[r2SCAN] Sc2Bi (space group P4/nmm): mean Bader charge (Sc) = 1.01 e, mean Bader charge (Bi) = -2.01 e
[r2SCAN] Al2Au2Pd (space group Cmc2_1): mean Bader charge (Pd) = -0.97 e, mean Bader charge (Au) = -1.38 e, mean Bader charge (Al) = 1.87 e
[r²SCAN+rVV10] Rb2VSe3 (space group C2/m): mean Bader charge (Rb) = 0.82 e, mean Bader charge (V) = 1.37 e, mean Bader charge (Se) = -1.00 e
[r2SCAN] Ni20Nb3B6 (space group Fm-3m): mean Bader charge (Nb) = 1.39 e, mean Bader charge (Ni) = -0.11 e, mean Bader charge (B) = -0.32 e
[r2SCAN] MoTa (space group Cmmm): mean Bader charge (Ta) = 0.34 e, mean Bader charge (Mo) = -0.34 e
[r²SCAN+rVV10] CaAl2N8H16 (space group Pc): mean Bader charge (Ca) = 1.59 e, mean Bader charge (Al) = 2.51 e, mean Bader charge (N) = -1.55 e, mean Bader charge (H) = 0.36 e
[r²SCAN+U] PuCaF6 (space group R-3m): mean Bader charge (Ca) = 1.72 e, mean Bader charge (Pu) = 2.80 e, mean Bader charge (F) = -0.75 e
[r²SCAN+rVV10] InHg2AgS4 (space group Cm): mean Bader charge (Ag) = 0.43 e, mean Bader charge (Hg) = 0.58 e, mean Bader charge (In) = 1.34 e, mean Bader charge (S) = -0.73 e
[r2SCAN] ScVO8Se2 (space group P2_1/c): mean Bader charge (Sc) = 2.19 e, mean Bader charge (V) = 2.30 e, mean Bader charge (Se) = 2.15 e, mean Bader charge (O) = -1.10 e
[r2SCAN] Ga2In3Co2Zr4 (space group P2/m): mean Bader charge (Zr) = 1.34 e, mean Bader charge (Co) = -1.24 e, mean Bader charge (In) = -0.47 e, mean Bader charge (Ga) = -0.73 e
[r2SCAN] AlTa3N4 (space group Pm-3m): mean Bader charge (Al) = 2.43 e, mean Bader charge (Ta) = 1.99 e, mean Bader charge (N) = -2.10 e
[r2SCAN] Sc4Sb3P (space group Cmmm): mean Bader charge (Sc) = 1.61 e, mean Bader charge (Sb) = -1.54 e, mean Bader charge (P) = -1.82 e
[r²SCAN+rVV10] C15H15N5O3Zn (space group P-1): mean Bader charge (Zn) = 1.32 e, mean Bader charge (C) = 0.47 e, mean Bader charge (O) = -1.28 e, mean Bader charge (N) = -1.34 e, mean Bader charge (H) = 0.15 e
[r²SCAN+rVV10] NaCs2AsCl6 (space group Fm-3m): mean Bader charge (Cs) = 0.88 e, mean Bader charge (Na) = 0.88 e, mean Bader charge (As) = 1.39 e, mean Bader charge (Cl) = -0.67 e
[r²SCAN+rVV10] UTe4Br5 (space group P-1): mean Bader charge (U) = 2.21 e, mean Bader charge (Te) = 0.19 e, mean Bader charge (Br) = -0.59 e
[r2SCAN] ThCaRb2O4 (space group P2/m): mean Bader charge (Rb) = 0.81 e, mean Bader charge (Ca) = 1.56 e, mean Bader charge (Th) = 2.61 e, mean Bader charge (O) = -1.45 e
[r²SCAN+U] FeCoNiO4 (space group Imma): mean Bader charge (Ni) = 1.34 e, mean Bader charge (Co) = 1.54 e, mean Bader charge (Fe) = 1.80 e, mean Bader charge (O) = -1.17 e
[r2SCAN] Au2BaAs2 (space group P2_1/m): mean Bader charge (Ba) = 1.37 e, mean Bader charge (Au) = -0.44 e, mean Bader charge (As) = -0.24 e
[r2SCAN] ZrY2CaAs4 (space group P2/m): mean Bader charge (Ca) = 1.39 e, mean Bader charge (Y) = 1.81 e, mean Bader charge (Zr) = 1.84 e, mean Bader charge (As) = -1.71 e
[r2SCAN] Ga2Pd4Sr (space group P4_2/mnm): mean Bader charge (Sr) = 1.38 e, mean Bader charge (Pd) = -0.51 e, mean Bader charge (Ga) = 0.32 e
[r2SCAN] WBi2Ba3O9 (space group P-3c1): mean Bader charge (Ba) = 1.60 e, mean Bader charge (Bi) = 1.91 e, mean Bader charge (W) = 3.12 e, mean Bader charge (O) = -1.30 e
[r2SCAN] Sn6Au2AgPd (space group P2_1/c): mean Bader charge (Pd) = -0.64 e, mean Bader charge (Ag) = -0.30 e, mean Bader charge (Au) = -0.78 e, mean Bader charge (Sn) = 0.42 e
[r²SCAN+rVV10] C18H6F10 (space group P-1): mean Bader charge (C) = 0.35 e, mean Bader charge (H) = 0.07 e, mean Bader charge (F) = -0.67 e
[r2SCAN] Al2Ag3Y (space group Cmcm): mean Bader charge (Y) = 1.69 e, mean Bader charge (Ag) = -1.24 e, mean Bader charge (Al) = 1.02 e
[r2SCAN] Pb(OH)I (space group Pnma): mean Bader charge (Pb) = 1.30 e, mean Bader charge (O) = -1.24 e, mean Bader charge (H) = 0.57 e, mean Bader charge (I) = -0.62 e
[r2SCAN] Al12FeHf3 (space group P4/mmm): mean Bader charge (Hf) = 0.67 e, mean Bader charge (Fe) = -1.10 e, mean Bader charge (Al) = -0.08 e
[r2SCAN] Sr5PtAg (space group P21/m): mean Bader charge (Sr) = 0.93 e, mean Bader charge (Pt) = -2.52 e, mean Bader charge (Ag) = -2.12 e
[r2SCAN] InScY2 (space group Imm2): mean Bader charge (In) = -2.12 e
[r2SCAN] RaSr3Pb2 (space group Pmc21): mean Bader charge (Ra) = 1.12 e, mean Bader charge (Sr) = 1.27 e, mean Bader charge (Pb) = -2.46 e
[r²SCAN+rVV10] C10H8N2O2 (space group Pc): mean Bader charge (C) = 0.38 e, mean Bader charge (H) = 0.17 e, mean Bader charge (O) = -1.25 e, mean Bader charge (N) = -1.34 e
[r²SCAN+U] Sn2NpTlI8 (space group P2/m): mean Bader charge (Tl) = 0.60 e, mean Bader charge (Np) = 1.85 e, mean Bader charge (Sn) = 1.02 e, mean Bader charge (I) = -0.56 e
[r2SCAN] FeV11B8 (space group P2/m): mean Bader charge (V) = 0.94 e, mean Bader charge (Fe) = -0.10 e, mean Bader charge (B) = -1.28 e